Formula; System; Theory; Remark; Result
In-Ga-O in the amorphous phase (In:Ga at. ratio 1:1); "O atom (bonded to 3 In; 2.50 Å from the defect) at an O vacancy holding one H (charge -1; as H on metal; the missing O was bonded to 3 In and 1 Ga; nearest metals Ga at 1.7 Å, In at 2.0 Å, In at 2.4 Å, In at 2.7 Å and In at 2.9 Å)"; DFT-r2SCAN; "not checked against measurements; a learned potential made the glass; the structure isn't a minimum in HSE06; it may ionize in a larger cell; metals trap two of the electrons, and in HSE06 such forms are almost never as stable as charge +1; without the cell's charged background, about 0.2 eV higher per unit of positive charge; with the core hole its sign may differ"; "initial-state O 1s binding-energy shift (relative to its element's mean in the defect-free film) -0.40 eV; initial-state O 1s binding-energy shift (relative to the same atom without the defect) 0.10 eV"
amorphous In-Zn oxide (In:Zn = 5:1); "O atom (bonded to 4 In; 3.28 Å from the defect) at an O vacancy (charge +2; the missing O was bonded to 1 In and 2 Zn; nearest metals In at 2.2 Å, Zn at 2.3 Å, Zn at 2.5 Å, In at 3.2 Å and In at 3.7 Å)"; DFT-r2SCAN; "not checked against measurements; a learned potential made the glass; without the cell's charged background, about 0.2 eV higher per unit of positive charge; with the core hole its sign may differ"; "initial-state O 1s binding-energy shift (relative to its element's mean in the defect-free film) 0.15 eV; initial-state O 1s binding-energy shift (relative to the same atom without the defect) 0.18 eV"
amorphous In-Ga-Zn oxide (In:Ga:Zn = 1:1:4); "O atom (bonded to 3 In and 2 Zn; to 2 In and 2 Zn without the defect; 2.57 Å from the defect) at an O vacancy holding one H (charge -1; as H on metal; the missing O was bonded to 1 In and 2 Zn; nearest metals Zn at 1.6 Å, Zn at 1.8 Å, In at 1.8 Å, Zn at 2.8 Å and In at 2.9 Å)"; DFT-r2SCAN; "not checked against measurements; a learned potential made the glass; metals trap two of the electrons, and in HSE06 such forms are almost never as stable as charge +1; without the cell's charged background, about 0.2 eV higher per unit of positive charge; with the core hole its sign may differ"; "initial-state O 1s binding-energy shift (relative to its element's mean in the defect-free film) -0.27 eV; initial-state O 1s binding-energy shift (relative to the same atom without the defect) -0.36 eV"
Ga-Zn-O in the amorphous phase (Ga:Zn at. ratio 2:1); "O atom (bonded to 2 Ga and 1 Zn; 2.66 Å from the defect) at an O vacancy with one H 3.6 Å away (charge -1; as H on metal; the missing O was bonded to 2 Ga and 1 Zn; the metals nearest to the vacant site are Ga at 1.5 Å, Ga at 1.6 Å, Zn at 2.1 Å, Ga at 3.2 Å and Ga at 3.2 Å)"; DFT-r2SCAN; "not checked against measurements; a learned potential made the glass; metals trap two of the electrons; includes a lasting rearrangement of the glass; without the cell's charged background, about 0.2 eV higher per unit of positive charge; with the core hole its sign may differ"; "initial-state O 1s binding-energy shift (relative to its element's mean in the defect-free film) -0.50 eV; initial-state O 1s binding-energy shift (relative to the same atom without the defect) 0.03 eV"
amorphous In-Ga-Zn oxide (In:Ga:Zn = 1:3:2); "O vacancy holding one H (charge -1; with two electrons trapped on metals)"; DFT-r2SCAN; "not checked against measurements; a learned potential made the glass; without the cell's charged background, about 0.2 eV higher per unit of positive charge; with the core hole its sign may differ; some sites may ionize in a larger cell; some sites aren't minima in HSE06; some sites include a lasting rearrangement of the glass; most sites are probably less stable than at charge +1"; "initial-state O 1s binding-energy shift (averaged over the O within 4 Å of the defect, relative to the same atoms without it, mean over 26 sites) -0.11 eV; initial-state O 1s binding-energy shift (averaged over the O within 4 Å of the defect, relative to the same atoms without it, lowest of 26 sites) -0.38 eV; initial-state O 1s binding-energy shift (averaged over the O within 4 Å of the defect, relative to the same atoms without it, highest of 26 sites) 0.09 eV"
amorphous phase of In-Ga-Zn-O with 3:2:1 cation stoichiometry; "O atom (bonded to 2 In, 1 Ga and 1 Zn; 3.77 Å from the defect) at an O vacancy holding two H (charge +2; as one H on metal and a hydroxyl; the missing O was bonded to 2 In and 1 Ga; nearest metals In at 2.0 Å, In at 2.1 Å, Ga at 2.8 Å, Ga at 3.0 Å and Ga at 3.4 Å)"; DFT-r2SCAN; "not checked against measurements; a learned potential made the glass; without the cell's charged background, about 0.2 eV higher per unit of positive charge; with the core hole its sign may differ"; "initial-state O 1s binding-energy shift (relative to its element's mean in the defect-free film) -0.18 eV; initial-state O 1s binding-energy shift (relative to the same atom without the defect) -0.07 eV"
amorphous phase of In-Ga-Zn-O with 5:1:3 cation stoichiometry; "O atom (bonded to 2 In, 1 Ga and 1 Zn; 3.33 Å from the defect) at an O vacancy (charge +2; the missing O was bonded to 3 In and 1 Zn; nearest metals Zn at 2.1 Å, In at 2.5 Å, In at 2.6 Å, In at 2.8 Å and Zn at 3.1 Å)"; DFT-r2SCAN; "not checked against measurements; a learned potential made the glass; includes a lasting rearrangement of the glass; without the cell's charged background, about 0.2 eV higher per unit of positive charge; with the core hole its sign may differ"; "initial-state O 1s binding-energy shift (relative to its element's mean in the defect-free film) 0.49 eV; initial-state O 1s binding-energy shift (relative to the same atom without the defect) -0.39 eV"
amorphous phase of In-Ga-Zn-O with 3:1:1 cation stoichiometry; "O atom (bonded to 1 In and 2 Ga; to 2 In and 2 Ga without the defect; 3.23 Å from the defect) at an O vacancy (charge 0; the missing O was bonded to 2 In and 1 Ga; nearest metals In at 1.4 Å, Ga at 1.8 Å, In at 2.9 Å, In at 3.3 Å and Zn at 3.5 Å)"; DFT-r2SCAN; "not checked against measurements; a learned potential made the glass; includes a lasting rearrangement of the glass; with the core hole its sign may differ"; "initial-state O 1s binding-energy shift (relative to its element's mean in the defect-free film) 0.56 eV; initial-state O 1s binding-energy shift (relative to the same atom without the defect) -0.05 eV"
amorphous In-Zn oxide (In:Zn = 2:1); "O atom (bonded to 2 In and 2 Zn; 3.28 Å from the defect) at an O vacancy holding one H (charge +1; as H on metal; the missing O was bonded to 1 In and 2 Zn; nearest metals Zn at 1.9 Å, In at 1.9 Å, Zn at 2.4 Å, In at 3.4 Å and In at 3.5 Å)"; DFT-r2SCAN; "not checked against measurements; a learned potential made the glass; without the cell's charged background, about 0.2 eV higher per unit of positive charge; with the core hole its sign may differ"; "initial-state O 1s binding-energy shift (relative to its element's mean in the defect-free film) -0.21 eV; initial-state O 1s binding-energy shift (relative to the same atom without the defect) 0.02 eV"
amorphous In-Zn oxide (In:Zn = 1:5); "O atom (bonded to 1 In and 3 Zn; 3.37 Å from the defect) at interstitial H (charge -1; as a hydroxyl; nearest metals Zn at 2.5 Å, Zn at 2.5 Å, Zn at 2.5 Å, Zn at 2.6 Å and Zn at 3.1 Å)"; DFT-r2SCAN; "not checked against measurements; a learned potential made the glass; it may ionize in a larger cell; metals trap two of the electrons, and in HSE06 such forms are almost never as stable as charge +1; without the cell's charged background, about 0.2 eV higher per unit of positive charge; with the core hole its sign may differ"; "initial-state O 1s binding-energy shift (relative to its element's mean in the defect-free film) 0.32 eV; initial-state O 1s binding-energy shift (relative to the same atom without the defect) 0.01 eV"
amorphous phase of In-Ga-Zn-O with 2:1:2 cation stoichiometry; "O atom (bonded to 2 Ga and 1 Zn; 3.21 Å from the defect) at an O vacancy holding one H (charge -1; as H on metal; the missing O was bonded to 1 In, 1 Ga and 1 Zn; nearest metals Ga at 1.5 Å, Zn at 1.9 Å, In at 2.0 Å, Zn at 3.4 Å and Zn at 3.7 Å)"; DFT-r2SCAN; "not checked against measurements; a learned potential made the glass; it may ionize in a larger cell; metals trap two of the electrons, and in HSE06 such forms are almost never as stable as charge +1; without the cell's charged background, about 0.2 eV higher per unit of positive charge; with the core hole its sign may differ"; "initial-state O 1s binding-energy shift (relative to its element's mean in the defect-free film) -0.08 eV; initial-state O 1s binding-energy shift (relative to the same atom without the defect) 0.23 eV"
Ga-Zn-O in the amorphous phase (Ga:Zn at. ratio 5:1); "O atom (bonded to 3 Ga; 2.25 Å from the defect) at interstitial H (charge -1; as a hydroxyl; nearest metals Ga at 2.4 Å, Ga at 2.5 Å, Ga at 2.8 Å, Ga at 3.0 Å and Ga at 3.2 Å)"; DFT-r2SCAN; "not checked against measurements; a learned potential made the glass; metals trap two of the electrons; includes a lasting rearrangement of the glass; without the cell's charged background, about 0.2 eV higher per unit of positive charge; with the core hole its sign may differ"; "initial-state O 1s binding-energy shift (relative to its element's mean in the defect-free film) -0.76 eV; initial-state O 1s binding-energy shift (relative to the same atom without the defect) -0.25 eV"
amorphous phase of In-Ga-Zn-O with 4:1:1 cation stoichiometry; "O atom (bonded to 2 In, 1 Ga and 1 Zn; 3.66 Å from the defect) at an O vacancy holding one H (charge -1; as H on metal; the missing O was bonded to 2 In, 1 Ga and 1 Zn; nearest metals Zn at 2.0 Å, In at 2.2 Å, In at 2.3 Å, Ga at 2.5 Å and Ga at 3.3 Å)"; DFT-r2SCAN; "not checked against measurements; a learned potential made the glass; it may ionize in a larger cell; metals trap two of the electrons, and in HSE06 such forms are almost never as stable as charge +1; without the cell's charged background, about 0.2 eV higher per unit of positive charge; with the core hole its sign may differ"; "initial-state O 1s binding-energy shift (relative to its element's mean in the defect-free film) 0.47 eV; initial-state O 1s binding-energy shift (relative to the same atom without the defect) -0.17 eV"
amorphous Ga-Zn oxide (Ga:Zn = 1:2); "O atom (bonded to 1 Ga and 3 Zn; 2.99 Å from the defect) at interstitial H (charge -1; as a hydroxyl; nearest metals Zn at 2.2 Å, Zn at 2.4 Å, Zn at 2.4 Å, Zn at 2.5 Å and Zn at 2.6 Å)"; DFT-r2SCAN; "not checked against measurements; a learned potential made the glass; metals trap two of the electrons, and in HSE06 such forms are almost never as stable as charge +1; includes a lasting rearrangement of the glass; without the cell's charged background, about 0.2 eV higher per unit of positive charge; with the core hole its sign may differ"; "initial-state O 1s binding-energy shift (relative to its element's mean in the defect-free film) 0.34 eV; initial-state O 1s binding-energy shift (relative to the same atom without the defect) 0.01 eV"
amorphous phase of In-Ga-Zn-O with 2:3:1 cation stoichiometry; "O atom (neighbours Zn at 1.92 Å (which has 4 O), Ga at 1.95 Å (4 O), In at 2.19 Å (5 O), In at 2.46 Å (6 O); 2.85 Å from the defect) at an O vacancy (charge 0; the missing O was bonded to 1 In and 2 Ga; nearest metals Ga at 1.6 Å, In at 1.7 Å, Ga at 2.2 Å, Zn at 2.9 Å and In at 3.1 Å)"; DFT-r2SCAN; "not checked against measurements; a learned potential made the glass; with the core hole its sign may differ"; "initial-state O 1s binding-energy shift (relative to its element's mean in the defect-free film) 0.76 eV; initial-state O 1s binding-energy shift (relative to the same atom without the defect) 0.38 eV"
amorphous phase of In-Ga-Zn-O with 2:1:3 cation stoichiometry; "O atom (bonded to 2 In and 2 Zn; 3.29 Å from the defect) at an O vacancy (charge +2; the missing O was bonded to 2 In and 2 Zn; nearest metals Zn at 1.8 Å, In at 2.6 Å, Zn at 2.6 Å, In at 2.7 Å and In at 3.4 Å)"; DFT-r2SCAN; "not checked against measurements; a learned potential made the glass; includes a lasting rearrangement of the glass; without the cell's charged background, about 0.2 eV higher per unit of positive charge; with the core hole its sign may differ"; "initial-state O 1s binding-energy shift (relative to its element's mean in the defect-free film) 0.13 eV; initial-state O 1s binding-energy shift (relative to the same atom without the defect) 0.14 eV"
In-Ga-O in the amorphous phase (In:Ga at. ratio 2:1); "O atom (bonded to 2 In and 2 Ga; 3.58 Å from the defect) at an O vacancy holding two H (charge +2; as one H on metal and a hydroxyl; the missing O was bonded to 4 In; nearest metals In at 2.1 Å, In at 2.2 Å, In at 2.5 Å, In at 2.6 Å and Ga at 3.6 Å)"; DFT-r2SCAN; "not checked against measurements; a learned potential made the glass; without the cell's charged background, about 0.2 eV higher per unit of positive charge; with the core hole its sign may differ"; "initial-state O 1s binding-energy shift (relative to its element's mean in the defect-free film) 0.17 eV; initial-state O 1s binding-energy shift (relative to the same atom without the defect) 0.12 eV"
In-Zn-O in the amorphous phase (In:Zn at. ratio 1:2); "O atom (bonded to 1 In and 3 Zn; 2.67 Å from the defect) at an O vacancy holding one H (charge -1; as H on metal; the missing O was bonded to 2 In and 2 Zn; nearest metals In at 1.9 Å, Zn at 2.1 Å, Zn at 2.1 Å, In at 2.2 Å and Zn at 3.5 Å)"; DFT-r2SCAN; "not checked against measurements; a learned potential made the glass; it may ionize in a larger cell; metals trap two of the electrons, and in HSE06 such forms are almost never as stable as charge +1; without the cell's charged background, about 0.2 eV higher per unit of positive charge; with the core hole its sign may differ"; "initial-state O 1s binding-energy shift (relative to its element's mean in the defect-free film) 0.29 eV; initial-state O 1s binding-energy shift (relative to the same atom without the defect) -0.13 eV"
Ga-Zn-O in the amorphous phase (Ga:Zn at. ratio 1:5); "O atom (bonded to 1 Ga and 2 Zn; 2.98 Å from the defect) at an O vacancy with one H 2.8 Å away (charge -1; as H on metal; the missing O was bonded to 1 Ga and 2 Zn; the metals nearest to the vacant site are Zn at 1.5 Å, Ga at 1.6 Å, Zn at 1.9 Å, Zn at 3.2 Å and Zn at 3.5 Å)"; DFT-r2SCAN; "not checked against measurements; a learned potential made the glass; metals trap two of the electrons, and in HSE06 such forms are almost never as stable as charge +1; without the cell's charged background, about 0.2 eV higher per unit of positive charge; with the core hole its sign may differ"; "initial-state O 1s binding-energy shift (relative to its element's mean in the defect-free film) -0.40 eV; initial-state O 1s binding-energy shift (relative to the same atom without the defect) 0.07 eV"
reduced-density amorphous InGaZnO₄ (ρ = 4.75 g cm⁻³); "O atom (bonded to 2 In and 1 Ga; to 1 In, 1 Ga and 2 Zn without the defect; 1.73 Å from the defect) at an O vacancy (charge +2; the missing O was bonded to 3 In and 1 Ga; nearest metals In at 2.0 Å, In at 2.2 Å, Ga at 2.4 Å, In at 2.8 Å and Zn at 3.6 Å)"; DFT-r2SCAN; "not checked against measurements; a learned potential made the glass; includes a lasting rearrangement of the glass; without the cell's charged background, about 0.2 eV higher per unit of positive charge; with the core hole its sign may differ"; "initial-state O 1s binding-energy shift (relative to its element's mean in the defect-free film) -0.02 eV; initial-state O 1s binding-energy shift (relative to the same atom without the defect) -0.26 eV"
amorphous phase of In-Ga-Zn-O with 2:1:1 cation stoichiometry; "O atom (bonded to 3 In and 1 Zn; 3.78 Å from the defect) at an O vacancy holding one H (charge -1; as H on metal; the missing O was bonded to 2 In and 1 Ga; nearest metals In at 2.0 Å, In at 2.1 Å, Ga at 2.1 Å, Zn at 2.7 Å and Zn at 3.2 Å)"; DFT-r2SCAN; "not checked against measurements; a learned potential made the glass; it may ionize in a larger cell; metals trap two of the electrons, and in HSE06 such forms are almost never as stable as charge +1; without the cell's charged background, about 0.2 eV higher per unit of positive charge; with the core hole its sign may differ"; "initial-state O 1s binding-energy shift (relative to its element's mean in the defect-free film) -0.14 eV; initial-state O 1s binding-energy shift (relative to the same atom without the defect) -0.16 eV"
amorphous phase of In-Ga-Zn-O with 1:2:1 cation stoichiometry; "O atom (bonded to 1 In and 2 Ga; 3.52 Å from the defect) at interstitial H (charge +1; as a hydroxyl; nearest metals Ga at 2.4 Å, Ga at 2.4 Å, Zn at 2.6 Å, Zn at 2.7 Å and In at 2.8 Å)"; DFT-r2SCAN; "not checked against measurements; a learned potential made the glass; without the cell's charged background, about 0.2 eV higher per unit of positive charge; with the core hole its sign may differ"; "initial-state O 1s binding-energy shift (relative to its element's mean in the defect-free film) 0.10 eV; initial-state O 1s binding-energy shift (relative to the same atom without the defect) 0.11 eV"
amorphous In₂O₃; "O atom (bonded to 3 In; 3.83 Å from the defect) at interstitial H (charge -1; as H on metal; nearest metals In at 1.9 Å, In at 2.0 Å, In at 2.9 Å, In at 3.3 Å and In at 3.4 Å)"; DFT-r2SCAN; "not checked against measurements; a learned potential made the glass; the structure isn't a minimum in HSE06; usually not the lowest form at this charge; without the cell's charged background, about 0.2 eV higher per unit of positive charge; with the core hole its sign may differ"; "initial-state O 1s binding-energy shift (relative to its element's mean in the defect-free film) -0.64 eV; initial-state O 1s binding-energy shift (relative to the same atom without the defect) -0.01 eV"
amorphous phase of In-Ga-Zn-O with 10:1:1 cation stoichiometry; "O atom (bonded to 4 In; 3.32 Å from the defect) at interstitial H (charge +1; as a hydroxyl; nearest metals Zn at 2.5 Å, In at 2.8 Å, In at 2.9 Å, In at 3.0 Å and In at 3.0 Å)"; DFT-r2SCAN; "not checked against measurements; a learned potential made the glass; the structure isn't a minimum in HSE06; includes a lasting rearrangement of the glass; without the cell's charged background, about 0.2 eV higher per unit of positive charge; with the core hole its sign may differ"; "initial-state O 1s binding-energy shift (relative to its element's mean in the defect-free film) -0.04 eV; initial-state O 1s binding-energy shift (relative to the same atom without the defect) 0.20 eV"
In-Ga-O in the amorphous phase (In:Ga at. ratio 3:1); "O atom (bonded to 4 In; 3.58 Å from the defect) at an O vacancy holding two H (charge +2; as one H on metal and a hydroxyl; the missing O was bonded to 4 In; nearest metals In at 2.2 Å, In at 2.2 Å, In at 2.2 Å, In at 2.7 Å and In at 3.8 Å)"; DFT-r2SCAN; "not checked against measurements; a learned potential made the glass; without the cell's charged background, about 0.2 eV higher per unit of positive charge; with the core hole its sign may differ"; "initial-state O 1s binding-energy shift (relative to its element's mean in the defect-free film) 0.90 eV; initial-state O 1s binding-energy shift (relative to the same atom without the defect) 0.40 eV"
Ga-Zn-O in the amorphous phase (Ga:Zn at. ratio 1:1); "O atom (bonded to 2 Ga and 1 Zn; 3.47 Å from the defect) at interstitial H (charge +1; as a hydroxyl; nearest metals Ga at 2.4 Å, Zn at 2.6 Å, Ga at 2.7 Å, Zn at 2.9 Å and Ga at 3.1 Å)"; DFT-r2SCAN; "not checked against measurements; a learned potential made the glass; without the cell's charged background, about 0.2 eV higher per unit of positive charge; with the core hole its sign may differ"; "initial-state O 1s binding-energy shift (relative to its element's mean in the defect-free film) -0.48 eV; initial-state O 1s binding-energy shift (relative to the same atom without the defect) 0.04 eV"
amorphous phase of In-Ga-Zn-O with 1:4:1 cation stoichiometry; "O atom (of a hydroxyl; neighbours Ga at 1.87 Å (which has 5 O), Ga at 1.98 Å (5 O); H at 0.964 Å; 0.96 Å from the defect) at interstitial H (charge +1; as a hydroxyl; nearest metals Ga at 2.5 Å, Ga at 2.5 Å, Ga at 2.8 Å, Ga at 2.8 Å and In at 3.0 Å)"; DFT-r2SCAN; "not checked against measurements; a learned potential made the glass; without the cell's charged background, about 0.2 eV higher per unit of positive charge; with the core hole its sign may differ"; "initial-state O 1s binding-energy shift (relative to its element's mean in the defect-free film) 0.61 eV; initial-state O 1s binding-energy shift (relative to the same atom without the defect) 1.03 eV"
In-Zn-O in the amorphous phase (In:Zn at. ratio 1:3); "O atom (bonded to 1 In and 3 Zn; 3.77 Å from the defect) at interstitial H (charge -1; as a hydroxyl; nearest metals In at 2.4 Å, In at 2.5 Å, Zn at 2.6 Å, Zn at 2.8 Å and In at 3.0 Å)"; DFT-r2SCAN; "not checked against measurements; a learned potential made the glass; it may ionize in a larger cell; metals trap two of the electrons, and in HSE06 such forms are almost never as stable as charge +1; without the cell's charged background, about 0.2 eV higher per unit of positive charge; with the core hole its sign may differ"; "initial-state O 1s binding-energy shift (relative to its element's mean in the defect-free film) -0.01 eV; initial-state O 1s binding-energy shift (relative to the same atom without the defect) 0.04 eV"
amorphous phase of In-Ga-Zn-O with 1:1:2 cation stoichiometry; "O atom (bonded to 1 Ga and 3 Zn; 3.17 Å from the defect) at an O vacancy (charge +2; the missing O was bonded to 1 Ga and 3 Zn; nearest metals Zn at 2.1 Å, Zn at 2.3 Å, Ga at 2.9 Å, Zn at 2.9 Å and Zn at 3.4 Å)"; DFT-r2SCAN; "not checked against measurements; a learned potential made the glass; without the cell's charged background, about 0.2 eV higher per unit of positive charge; with the core hole its sign may differ"; "initial-state O 1s binding-energy shift (relative to its element's mean in the defect-free film) 0.40 eV; initial-state O 1s binding-energy shift (relative to the same atom without the defect) -0.13 eV"
amorphous phase of In-Ga-Zn-O with 1:3:6 cation stoichiometry; "O atom (bonded to 1 Ga and 2 Zn; 2.60 Å from the defect) at an O vacancy holding one H (charge -1; as H on metal; the missing O was bonded to 2 Ga and 2 Zn; nearest metals Zn at 1.8 Å, Zn at 2.2 Å, Ga at 2.7 Å, Ga at 3.1 Å and Ga at 3.4 Å)"; DFT-r2SCAN; "not checked against measurements; a learned potential made the glass; it may ionize in a larger cell; metals trap two of the electrons, and in HSE06 such forms are almost never as stable as charge +1; without the cell's charged background, about 0.2 eV higher per unit of positive charge; with the core hole its sign may differ"; "initial-state O 1s binding-energy shift (relative to its element's mean in the defect-free film) -0.21 eV; initial-state O 1s binding-energy shift (relative to the same atom without the defect) 0.17 eV"
amorphous In-Ga oxide (In:Ga = 1:5); "O atom (bonded to 3 Ga; 2.55 Å from the defect) at an O vacancy holding one H (charge +1; as H on metal; the missing O was bonded to 3 Ga; nearest metals Ga at 2.0 Å, Ga at 2.1 Å, Ga at 2.2 Å, In at 3.5 Å and In at 3.7 Å)"; DFT-r2SCAN; "not checked against measurements; a learned potential made the glass; without the cell's charged background, about 0.2 eV higher per unit of positive charge; with the core hole its sign may differ"; "initial-state O 1s binding-energy shift (relative to its element's mean in the defect-free film) 0.38 eV; initial-state O 1s binding-energy shift (relative to the same atom without the defect) 0.29 eV"